Simulation summary

HF/TFA (120 °C, 1000 Pa) | PySCF (B3LYP, small basis) (remark: the pressure is the additive's, beside 1,000 Pa of HF) | helper's saddle energy on nitride -0.44 eV | helper's share of the nitride's rate 0.98 | helper's saddle energy on oxide 0.11 eV | log10 of the selectivity for nitride 6.10